Simulation summary

Calculations on a surface Co atom (bonded to 7 Si, and to N of the adsorbate; 0.2 Å below the adsorbate-free surface's top heavy atom) beside intact adsorbed N2 on Si-terminated bare CoSi₂(111) surface (outermost trilayer Si-Co-Si) (adsorbate coverage of 0.91 per nm²) with r²SCAN ΔSCF on r²SCAN+rVV10 geometries (remark: its lab check passed, but had no case like this) yield a binding energy offset of the cobalt 2p3/2 photoemission peak from the substrate's own peak of 0.11 eV, a Co 2p3/2 CLS in the initial-state approximation, relative to the substrate peak of 0.30 eV and a final-state component of the Co 2p3/2 CLS (referenced to the substrate line) of -0.19 eV.
With transition-state theory on optB88-vdW//r²SCAN+rVV10, we obtain for the reaction MoOF3* + H2 → MoHOF2* + HF on β-Si3N4(0001) with 6.0 OH and 6.0 NH per nm², carrying the product of O-H* + MoOF4 → O-MoOF3* + HF (1.50 nm² supercell, gas pressure 10 Pa) (remark: not checked against measurements; the precursor's own reaction is doubtful; the slab has a lower form) an Arrhenius activation energy of the reaction from the adsorbed state at 250 °C of 1.58 eV, a decadic logarithm of the rate coefficient in s⁻¹ for reaction out of the adsorbed state at 250 °C of -4.4, a log10(k_rev/s⁻¹) at 250 °C of 7.7, an Arrhenius activation energy of the gaseous product's desorption step, 250 °C of 0.61 eV, a log10 k_des (k_des in s⁻¹) for the gaseous product at 250 °C of 10.5 and a log10 of the reactive sticking probability at 250 °C of -17.5.